gaseous IrH(acac)Cl, acac: acetylacetonate
functional: r2SCAN-D4//ωB97X-D3(BJ)
S–T gap (E_triplet − E_singlet): 11.4 kJ mol⁻¹

gaseous NiH(SH)Cl2
functional: PBE0-D3(BJ)//ωB97X-D3(BJ)
remark: spin-contaminated; a species has a lower, rearranged form
S–T gap (E_triplet − E_singlet): 0.7 kJ mol⁻¹

gaseous Mo(N(CH3)2)3(SiHCl2)
functional: ωB97M-V//ωB97X-D3(BJ)
S–T gap (E_triplet − E_singlet): 5.2 kJ mol⁻¹